First-principles data

Q: What does vdW-DF3-opt2 give for the (110) surface of CaY3Bi4 in P2/c (11.2 Å film)?
A: The electron work function is 4.52 eV.

Q: What does GGA-PBEsol give for the (101) facet of Sr5Mg4Zn in P4/mmm, #123 (d_slab = 4.0 Å)?
A: The electron work function is 2.89 eV.

Q: What does TASK give for the (100) facet of InAl4PSb4 in I-4, #82 (d_slab = 4.8 Å) (remark: doubtful)?
A: The electron work function is 4.87 eV.

Q: What does GGA-PBEsol give for a (010) film of TiCoAl4 (about 10 Å thick (on the ordered crystal's own axes), with Pt for the outermost Al)?
A: The electron work function is 4.67 eV.

Q: What does HSE give for the (100) facet of W5Mo7 in C2/m, #12 (d_slab = 6.7 Å)?
A: The electron work function is 4.90 eV.

Q: What does r2SCAN+D4 give for the (10-10) facet of Cu5Al in P-62m, #189 (d_slab = 11.5 Å)?
A: The electron work function is 4.44 eV.

Q: What does r²SCAN give for the (0001) facet of RuRh3 in P6_3/mmc, #194 (d_slab = 6.5 Å)?
A: The electron work function is 5.24 eV.

Task: estimate the GGA-PBEsol result for the (110) facet of Heusler Co2MnGa in Fm-3m, #225 (d_slab = 8.0 Å).
Answer: electron work function 4.77 eV

Task: estimate the WC result for the (001) surface of Cr3Rh4 in C2/m (11.6 Å film).
Answer: electron work function 3.99 eV

Q: What does GGA-PBEsol give for the (010) facet of Y2FeC2 in C2/m, #12 (d_slab = 10.0 Å)?
A: The electron work function is 3.45 eV.

Task: estimate the HISS result for the (110) surface of Ir2ZnGa in P4/mmm (12.7 Å film).
Answer: electron work function 5.03 eV

Task: estimate the r2SCAN+D3(BJ)-ATM result for the (100) facet of ZrNbGa in P4/nmm, #129 (d_slab = 7.6 Å).
Answer: electron work function 3.68 eV

Task: estimate the optB88-vdW result for the (010) facet of PdNi2B in Cmcm, #63 (d_slab = 8.3 Å).
Answer: electron work function 4.70 eV

Task: estimate the GGA-PBEsol result for the (11-20) surface of IrCo in P-6m2 (4.0 Å film).
Answer: electron work function 4.74 eV

Task: estimate the BEEF-vdW result for the (100) facet of ScNi2Ge2 in I4/mmm, #139 (d_slab = 5.8 Å).
Answer: electron work function 4.47 eV

Q: What does vdW-DF-C09 give for the (100) facet of LaRh2SbAs in P4/nmm, #129 (d_slab = 8.8 Å)?
A: The electron work function is 3.88 eV.